First-principles data

Al$_{3}$Cr$_{3}$Li$_{4}$O$_{16}$Sb$_{2}$ (No. 8) was studied in r2SCAN+U, where its maximum local magnetic moment equals 2.42 μ_B, its saturation magnetisation μ_0M_s equals 0.00 T and its energy change from FM to the most stable non-FM ordering equals -18 meV per magnetic atom. Within PBEsol, from the optical spectrum, MoNZr (No. 129) (wavelength: 555, thickness: 200) is found to have a plasma frequency of the conduction electrons of 5.17 eV. Mg2CdO3 (Cmc21) was studied in fully quasi-harmonic phonons in HSE06 (with r2SCAN's k-mesh correction), where its average linear thermal expansion coefficient at 300 K (HSE06, full QHA) equals 5.0 ppm/°C. Within AMSET (on r2SCAN's bands), AlDy$_{3}$S$_{6}$ (No. 36) (wavelength: 355, thickness: 2000, diameter: 80, bias: 5, gap: HSE06, bands: semilocal) is found to have an electron mobility in the photodiode of 21.7 cm²/(V s) and a mobility μ$_{p}$ of holes in the photodiode material of 6.0 cm²/(V s). Within HSE06, on the structure from r2SCAN+U, wolframite-type MnMoO$_{4}$ is found to have a high-frequency dielectric constant ε$_{∞}$ of 5.53. Within r²SCAN, Cd$_{3}$MnTe$_{4}$(110) surface (No. 121) is found to have a surface energy σ of 0.30 J m-2. Nb$_{6}$PdRh (No. 123) was studied in r²SCAN, where its theoretical energy band gap equals 0.00 eV. Within HSE, kesterite Cu$_{2}$GeS$_{4}$Zn is found to have a theoretical smallest direct gap of 1.95 eV. Experiment gives Cu2GeS4Zn (I-4) an optical gap of 1.85 eV (kesterite, powder, 298 K, direct-transition Tauc plot, synthesized with 5% sulfur excess, diffuse reflectance). Within r2SCAN+U, Ba$_{2}$MnO$_{6}$Ti (No. 225) is found to have a magnetic moment per atom of 0.00 μ_B/atom. Within r2SCAN+U, Fe$_{2}$GeO$_{5}$ (No. 58) is found to have a pressure coefficient dν/dP of the highest optical mode at Γ of 4.71 cm⁻¹ per GPa, a Grüneisen constant of the highest-wavenumber vibration at the Brillouin zone centre of 0.67, a Raman pressure coefficient ∂ω/∂p (highest-frequency Raman line) of 4.71 cm⁻¹ per GPa, a lowest mode Grüneisen parameter among Γ-point phonons above 50 cm⁻¹ of -4.71, a bulk modulus from hydrostatic compression of 127 GPa and an ω$_{max}$(Γ) without LO-TO splitting of 897 1/cm. CaRh6Sn4 (P-6m2) was studied in r2SCAN+rVV10, where its mean atomic volume equals 18.0 Å³/atom. Hf3GaN (Cmcm) was studied in r2SCAN+rVV10, where its modulus of rigidity equals 108 GPa and its modulus of elasticity equals 268 GPa. The (100) surface of Na2MgSnTe4 (C2) was studied in r2SCAN+rVV10, where its surface energy σ equals 0.35 J m-2. Within r²SCAN, famatinite Cu$_{3}$S$_{4}$Sb (No. 121) is found to have a mass per unit volume of 4.72 g/cm^3, an energy above the lowest-energy combination of other phases of 15 meV/atom, a cohesive energy (E$_{coh}$) of 3.57 eV atom⁻¹ and a total density of states (TDOS) at E$_{F}$ of 0.12 per eV per atom. As measured, it has a density of 4.635 g/cm³ (famatinite, 300 K). O$_{6}$RuSb$_{2}$ (No. 136) (double counting: fixed, bands: r2scan, kelvin: 600) was studied in r2SCAN+DMFT at 600 K with a fixed double counting (remark: with mostly assumed scattering), where its paramagnetic PF (DMFT, 600 K) equals 37.5 μW/(cm K²) and its electronic thermal conductivity κ$_{e}$ in the paramagnetic state at 600 K from DMFT equals 4.7 W m-1 K-1. Ga2Te3 (Cc) was studied in GGA-PBEsol, where its largest e$_{33}$ over all crystal orientations equals 0.25 C/m2, its maximum longitudinal piezoelectric coefficient d$_{33}$ equals 4.4 pC/N, its g$_{33}$,max equals 33.6 mV m/N, its maximum shear-mode piezoelectric charge coefficient equals 9.1 pC/N, its hydrostatic piezoelectric coefficient d$_{h}$ equals 4.15 pC/N and its largest squared coupling factor of the longitudinal thickness mode equals 0.8 %. Within r2SCAN+rVV10, O$_{19}$Sr$_{7}$W$_{4}$ (No. 12) is found to have a mass per unit volume of 7.01 g/cm^3, an energy above the lowest-energy combination of other phases of -14 meV/atom and a cohesive energy (E$_{coh}$) of 6.39 eV atom⁻¹. L11 PtCu (R-3m) was studied in the Boltzmann equation for a metal (on r2SCAN's electron-phonon coupling, with PBEsol's spin-orbit correction), where its electron mean free path λ at 300 K (r2SCAN, with any SOC correction) equals 23.3 nm, its phonon contribution to the electrical resistivity at 300 K equals 4.33 μΩ·cm, its line resistivity at 8 nm linewidth and 300 K (square cross-section, r2SCAN with any spin-orbit coupling correction) equals 8.5 μΩ·cm, its electron Drude lifetime τ$_{D}$ at T = 300 K from r2SCAN, with spin–orbit correction if any equals 27.0 fs, its maximum-to-minimum directional resistivity ratio from r2SCAN with any spin-orbit coupling correction equals 1.88 and its phonon-limited resistivity at 300 K along the most conductive direction (r2SCAN, with any spin-orbit correction) equals 3.65 μΩ·cm. KLaTe$_{2}$(10$\bar{1}$4) surface (No. 166) was studied in r²SCAN, where its surface energy σ equals 0.30 J m-2. N$_{3}$ScZr$_{2}$(103) surface (No. 71) was studied in r²SCAN, where its surface energy σ equals 1.57 J m-2. schiavinatoite (BNbO$_{4}$) was studied in r2SCAN+rVV10, where its mass per unit volume equals 5.25 g/cm^3, its energy above the lowest-energy combination of other phases equals -68 meV/atom and its cohesive energy (E$_{coh}$) equals 6.90 eV atom⁻¹. In the lab, it shows a density of 5.27 g/cm³ (zircon type, X-ray density). Ni5Al6 (P-3m1) (spin-orbit: if heavy) was studied in linear response in r2SCAN, where its electron-phonon coupling constant λ equals 0.28. Within r2SCAN, harmonic, Al$_{9}$Cu$_{4}$Sc$_{11}$ (No. 65) is found to have a lowest optical phonon frequency ω$_{opt}$(Γ) in r2SCAN (< 0 if imaginary) of 84 1/cm, a maximum Γ-point phonon frequency ω$_{max}$ (r²SCAN, no non-analytic term correction) of 331 1/cm, a r2SCAN minimum phonon frequency ω$_{min}$ over cell-doubling modes (< 0 if imaginary) of -46 1/cm, a largest imaginary phonon frequency (r2SCAN, given as negative, 0 if none) of -46 1/cm and a r²SCAN maximum phonon frequency ω$_{max}$ of 343 1/cm. Within r2SCAN+U, Mn$_{3}$Ni$_{2}$O$_{8}$ (No. 12) is found to have a compression modulus of 157 GPa.